First-principles data

## Si2N2O with an amorphous structure, reaction Si-N + HF → Si-F + H-N of one molecule with one Si-N bond, N bound to 3 Si is displaced from Si with 1 O and 3 N ligands, at a single representative 1.75 Å bond forming Si–N–Si angles of 87° and 134°
transition-state theory on r2SCAN+rVV10 results
remark: not checked against measurements; a learned potential made the glass; other bonds change too; the highest of 3 saddles; no tunnelling or back reaction
log10 prefactor (s⁻¹, incl. ZPE term, 25 °C): 13.3
log10 of the rate constant in s⁻¹ from the pre-reaction complex at 400 °C: -2.9
log10 of the reaction rate per bond in s⁻¹ at 400 °C, in equilibrium with the gas at 1 bar: -5.6
log10 prefactor (s⁻¹, incl. ZPE term, 400 °C): 12.5
log10 of the rate constant in s⁻¹ from the pre-reaction complex at 900 °C: 3.3
log10 of the reaction rate per bond in s⁻¹ at 900 °C, in equilibrium with the gas at 1 bar: -0.9

## organosilicate glass (SiCOH) with two methyl groups to three Si (modelled as Si27C18O45H54), reaction Si-O + HBr → Si-Br + H-O of one molecule with one Si-O bond, at one 1.65 Å bond picked for a low transition state, with the attacked Si bonded to 3 O and 1 C, and the leaving O to 2 Si at an angle of 127° to the bond
transition-state theory on r2SCAN+rVV10 results
remark: not checked against measurements; the glass is a bond-switching model; rough, as the saddle's unstable mode wasn't resolved; no tunnelling or back reaction
log10 prefactor (s⁻¹, incl. ZPE term, 25 °C): 10.8
log10 of the rate constant in s⁻¹ from the pre-reaction complex at 400 °C: 5.0
log10 of the reaction rate per bond in s⁻¹ at 400 °C, in equilibrium with the gas at 1 bar: -1.5
log10 prefactor (s⁻¹, incl. ZPE term, 400 °C): 11.5
log10 of the rate constant in s⁻¹ from the pre-reaction complex at 900 °C: 8.0
log10 of the reaction rate per bond in s⁻¹ at 900 °C, in equilibrium with the gas at 1 bar: 1.3

## organosilicate glass (SiCOH) with one methyl group to each Si (modelled as Si22C22O33H66), reaction Si-O + NH3 → Si-NH2 + H-O of one molecule with one Si-O bond, at one 1.63 Å bond picked as typical, with the attacked Si bonded to 3 O and 1 C, and the leaving O to 2 Si at an angle of 148° to the bond
transition-state theory on r2SCAN+rVV10 results
remark: not checked against measurements; the glass is a bond-switching model; no tunnelling or back reaction
log10 prefactor (s⁻¹, incl. ZPE term, 25 °C): 11.8
log10 of the rate constant in s⁻¹ from the pre-reaction complex at 400 °C: -0.8
log10 of the reaction rate per bond in s⁻¹ at 400 °C, in equilibrium with the gas at 1 bar: -7.4
log10 prefactor (s⁻¹, incl. ZPE term, 400 °C): 11.5
log10 of the rate constant in s⁻¹ from the pre-reaction complex at 900 °C: 4.3
log10 of the reaction rate per bond in s⁻¹ at 900 °C, in equilibrium with the gas at 1 bar: -2.0

## hydrogenated amorphous silicon carbonitride (SiCN:H) with 39% H (modelled as Si36N22C28H54), reaction Si-H + NH3 → Si-NH2 + H2 of one molecule with one Si-H bond, at one 1.49 Å bond picked for a low transition state, with the attacked Si bonded to 1 H, 1 N and 2 C, and the leaving H to 1 Si
transition-state theory on r2SCAN+rVV10 results
remark: not checked against measurements; the glass is a bond-switching model; the highest of 2 saddles; no tunnelling or back reaction
log10 prefactor (s⁻¹, incl. ZPE term, 900 °C): 11.9

## Si30C10O55H30 model of organosilicate glass (SiCOH) with a methyl-to-silicon ratio of 1:3, reaction Si-CH3 + H2O → Si-OH + CH4 of one molecule with one Si-CH3 bond, at one 1.83 Å bond picked as typical, with the attacked Si bonded to O at 1.61, O at 1.62, O at 1.64 and C at 1.83 Å, and the leaving C to 3 H and 1 Si at angles of 110°, 111° and 112° to the bond
transition-state theory on r2SCAN+rVV10 results
remark: not checked against measurements; the glass is a bond-switching model; no tunnelling or back reaction
log10 prefactor (s⁻¹, incl. ZPE term, 25 °C): 14.3
log10 of the rate constant in s⁻¹ from the pre-reaction complex at 400 °C: -2.9
log10 of the reaction rate per bond in s⁻¹ at 400 °C, in equilibrium with the gas at 1 bar: -7.8
log10 prefactor (s⁻¹, incl. ZPE term, 400 °C): 13.0
log10 of the rate constant in s⁻¹ from the pre-reaction complex at 900 °C: 3.5
log10 of the reaction rate per bond in s⁻¹ at 900 °C, in equilibrium with the gas at 1 bar: -2.1

## hydrogenated amorphous silicon carbide (a-SiC:H, 42 at.% H, Si40C44H60 cell), reaction Si-CH3 + NH3 → Si-NH2 + CH4 of one molecule with one Si-CH3 bond, at one 1.86 Å bond picked for a low product, with the attacked Si bonded to 4 C, and the leaving C to 3 H and 1 Si at angles of 107°, 113° and 114° to the bond
transition-state theory on r2SCAN+rVV10 results
remark: not checked against measurements; the glass is a bond-switching model; no tunnelling or back reaction
log10 prefactor (s⁻¹, incl. ZPE term, 900 °C): 12.6

## amorphous SiOCN containing 11 atomic percent hydrogen (modeled as Si40O40N18C10H14), reaction Si-O + H2 → Si-H + H-O of one molecule with one Si-O bond, at one 1.66 Å bond picked for a low product, with the attacked Si bonded to 2 O, 1 N and 1 C, and the leaving O to 2 Si at an angle of 172° to the bond
transition-state theory on r2SCAN+rVV10 results
remark: not checked against measurements; the glass is a bond-switching model; no tunnelling or back reaction
log10 prefactor (s⁻¹, incl. ZPE term, 900 °C): 11.8

## phosphosilicate glass with one P to eight Si (modelled as Si32P4O74), reaction P-O + H2 → P-H + H-O of one molecule with one P-O bond, at one 1.55 Å bond picked as typical, with the attacked P bonded to 4 O, and the leaving O to 1 P and 1 Si at an angle of 145° to the bond
transition-state theory on r2SCAN+rVV10 results
remark: not checked against measurements; the glass is a bond-switching model; the highest of 2 saddles; the H passes by way of another atom; a higher saddle may lie on the way; no tunnelling or back reaction
log10 prefactor (s⁻¹, incl. ZPE term, 25 °C): 12.9
log10 of the rate constant in s⁻¹ from the pre-reaction complex at 400 °C: -2.8
log10 of the reaction rate per bond in s⁻¹ at 400 °C, in equilibrium with the gas at 1 bar: -10.6
log10 prefactor (s⁻¹, incl. ZPE term, 400 °C): 12.5
log10 of the rate constant in s⁻¹ from the pre-reaction complex at 900 °C: 3.5
log10 of the reaction rate per bond in s⁻¹ at 900 °C, in equilibrium with the gas at 1 bar: -3.4

## amorphous Si42C10O64 cell representing H-free SiOC with 9 at.% C, reaction Si-O + NH3 → Si-NH2 + H-O of one molecule with one Si-O bond, attack at Si bearing 3 O and 1 C, leaving O 2-fold coordinated by Si with a 125° bond angle, one 1.68 Å bond chosen for low TS and product energies
transition-state theory on r2SCAN+rVV10 results
remark: not checked against measurements; the glass is a bond-switching model; no tunnelling or back reaction
log10 prefactor (s⁻¹, incl. ZPE term, 25 °C): 13.4
log10 of the rate constant in s⁻¹ from the pre-reaction complex at 400 °C: 9.0
log10 of the reaction rate per bond in s⁻¹ at 400 °C, in equilibrium with the gas at 1 bar: 6.9
log10 prefactor (s⁻¹, incl. ZPE term, 400 °C): 12.9
log10 of the rate constant in s⁻¹ from the pre-reaction complex at 900 °C: 10.5
log10 of the reaction rate per bond in s⁻¹ at 900 °C, in equilibrium with the gas at 1 bar: 6.2

## densified amorphous SiO2, reaction Si-O + HF → Si-F + H-O of one molecule with one Si-O bond, at one 1.63 Å bond picked as typical, with the attacked Si bonded to 4 O, and the leaving O to 2 Si at an angle of 148° to the bond
transition-state theory on r2SCAN+rVV10 results
remark: not checked against measurements; the glass is a bond-switching model; no tunnelling or back reaction
log10 prefactor (s⁻¹, incl. ZPE term, 900 °C): 13.0

## non-crystalline SiO2 with 1 mol of OH per 6 mol of Si (simulation cell Si36O75H6), reaction Si-OH + H2 → Si-H + H2O of one molecule with one Si-OH bond, single typical site, bond length 1.62 Å, target Si coordination: 4 O, leaving O coordination: 1 H and 1 Si, angle to the bond at O: 124°
transition-state theory on r2SCAN+rVV10 results
remark: not checked against measurements; the glass is a bond-switching model; no tunnelling or back reaction
log10 prefactor (s⁻¹, incl. ZPE term, 900 °C): 11.3

## fluorinated silica glass (SiOF) at 7 at.% F (simulated as Si36F8O68), reaction Si-F + HCl → Si-Cl + HF of one molecule with one Si-F bond, one bond (1.58 Å) selected as representative, nearest neighbors of the attacked Si: F 1.58 Å, O 1.60 Å, O 1.60 Å, O 1.62 Å, leaving F bonded to 1 Si
transition-state theory on r2SCAN+rVV10 results
remark: not checked against measurements; the glass is a bond-switching model; no tunnelling or back reaction
log10 prefactor (s⁻¹, incl. ZPE term, 900 °C): 11.4